Simulation summary

[HSE06 on r²SCAN geometries] Ge (space group Fd-3m), Ti on Ge's site at the 90° Shockley partial, Burgers vector 1/6⟨112⟩, line along ⟨110⟩, glide plane (111), core structure: glide set, with the double-period reconstruction, one defect per 16.1 Å of line (remark: not checked against measurements; an electronic state is unsure): equilibrium charge state q at the dislocation core for EF = E_VBM + Eg/2 = -1 e, thermodynamically stable defect charge state in bulk, midgap Fermi level = -1 e, core-site defect level (0/-1) above bulk Ev = 0.17 eV, bulk defect level (0/-1) above Ev = 0.38 eV
[r²SCAN molecular dynamics] fluorinated monoclinic HfO2(-111), with 18.3 F per nm², after adding 6.1 HF per nm², one impact of a neutral 25 eV Ar atom, incident along the normal, on a line that passes 1.12 Å from H 2.2 Å below the top and 0.58 Å from O 2.9 Å below the top, slab at 0 K, depths below the host's highest atom, negative above it (remark: the total energy wasn't well conserved; one trajectory, not a mean): potential energy gain after 307.7 fs = 7.88 eV, potential energy gain after 348.2 fs = 7.98 eV
[r²SCAN] near-interface C dangling bond with three Si neighbours in SiO2 on the polar 4H-SiC surfaces, 0.8 Å into the 4H-SiC from interface 2, the C face, (000-1), of 4H-SiC against SiO2, total charge +1, reaction: C-F → bare C + F in a nearby bond (remark: one path at one site in one model; not checked against measurements): reverse activation energy = 0.22 eV
[r²SCAN+rVV10] amorphous SiO2 surface carrying 4.1 × 10¹⁴ OH/cm², band of the O-H stretch of hydrogen-bonded OH bonded to Si (the 2nd highest in wavenumber of 3 such; one mode per cell) at the reacting site before the step O-H* + (O)2Hf(NEtMe)2* → (O)3Hf(NEtMe)* + HNEtMe (earlier: Hf(NEtMe)4 binds at O-H and loses NEtMe as HNEtMe, then the grafted group loses NEtMe as HNEtMe to another O-H), 1.5 nm² cell (remark: such values missed their lab check in r2SCAN+rVV10; one small patch, and a learned potential made the glass): harm. freq. = 3601 cm^-1, vibrational wavenumber in the harmonic approximation with hydrogen exchanged for deuterium = 2621 cm^-1
[r²SCAN on r²SCAN+rVV10 geometries] clean Al(111), surface Al atom (bonded to 3 Al, and to 2 Cl and W of the adsorbate; 1.4 Å above the adsorbate-free surface's top heavy atom; one of 2 alike) beside the adsorbed product of the step WCl4* → WCl3* + Cl* (earlier: WCl5 dissociates at its bond to Cl), coverage 0.91 per nm² (remark: the product may have lower forms): Bader charge on Al in the ground state = 1.50 e, Q_Bader of Al (final state, incl. core-hole charge) = 0.21 e, CLS_max − CLS_min for Al 2p3/2 over like atoms (initial state) = 0.07 eV
[TASK] extra O atom at an interstitial site near the amorphous Al2O3/amorphous In3GaZn2O8 interface, 5.6 Å into the amorphous Al2O3 from interface 1, bonded to 1 Al + 1 O at charge 0, bonded to 3 Al at charge -2 (remark: one site in one model; a metastable level in HSE06; the defect moves or rebonds away from this site; its depth differs with its charge; the same calculation in HSE06 missed its lab check): 0/-1 trap level above the valence band edge of amorphous In3GaZn2O8 = 0.86 eV, -1/-2 trap level above the valence band edge of amorphous In3GaZn2O8 = 0.90 eV
[r²SCAN+rVV10//rev-vdW-DF2] CHCNH2* → CHCNH* + H* step on a η2-CuAl(001) slab with Al/Cu termination, Miller indices referred to axes b < c < a (remark: not checked against measurements): reaction energy for separately adsorbed reactants and products = 0.03 eV
[r²SCAN+rVV10] a shorted capacitor of polar (Pca21) Hf0.5Zr0.5O2 (001) between O-ended IrO2(100) electrodes, 8 cation planes thick, ordered alloy, rutile IrO2 strained to fit the film, abrupt single-domain model, polarization counted from cubic fluorite, with 1 O removed for each outermost cation at its top interface, polarized away from the top interface (remark: the same calculation in HSE06 missed its lab check; an electrode reconstructed): electron Schottky barrier height with polarization pointing away from the interface = 2.38 eV, EC − EF at the interface that the polarisation points towards = 1.50 eV, φBp at the interface where P points from the electrode into the film = 2.19 eV, hole injection barrier at the electrode to which the polarization points = 3.08 eV
[HISS] monoclinic gallium oxide, Ti_{Ga}-H_{i} associate, on the Ga site with 6 O neighbours at a mean 2.00 Å, net spin 0 μB at charge +2 and 1 μB at charge +1, in a metastable form at charge +1 (remark: the pair isn't bound at some charges; this method missed its lab check): (+2/+1) defect level above the top of the valence band = 3.41 eV, (+2/+1) defect level below the bottom of the conduction band = 1.99 eV
[harmonic transition-state theory on rev-vdW-DF2] reaction Ru(CH2CHCH2)2(cod)* → Ru(CH2CHCH2)2* + cod* on Ru(0001) precovered with 10.1 H per nm², 1.59 nm² cell, cod: 1,5-cyclooctadiene (remark: this method missed its lab check on clean surfaces' barriers; the search may have missed a lower arrangement of the layer; DFT didn't follow the whole path; may be too fast, as any rise to the separated fragments isn't counted): log10 of the forward rate constant in s⁻¹ at 200 °C = -3.3, log10 of the forward rate constant in s⁻¹ at 300 °C = -0.2, log10 of the forward rate constant in s⁻¹ at 400 °C = 1.9, log10 of the unblocked reaction probability per gas-surface encounter at 300 °C (no blocking by the layer) = -6.4
[r²SCAN+rVV10] Si(110):H (1 H per top Si), etch step (*Si)(*SiH)2Si• + CHF3(g) → (*Si)(*SiH)2SiF + CHF2(g) (the dangling bond taking F from CHF3), 1.25 nm² cell (remark: this method missed its lab check on barriers; semilocal DFT tends to lower or remove radicals' barriers): activation energy from the adsorbed state = 1.15 eV, ΔE‡ measured from the separated reactants = 0.97 eV, reverse activation energy relative to the adsorbed products = 1.48 eV, overall energy barrier (largest increase from any state to a subsequent one, including desorption) = 1.15 eV
[HISS] nitrogen substituting for oxygen together with added hydrogen near the amorphous SiO2/amorphous InGaZnO4 interface, 1.3 Å into the amorphous InGaZnO4 from interface 1 (remark: one site in one model; includes a wider rearrangement of the stack; the passivant doesn't stay bonded at the defect; its depth differs with its charge; not checked against measurements): H binding energy at fixed charge state q = +2 (free-atom reference, positive = bound) = 4.30 eV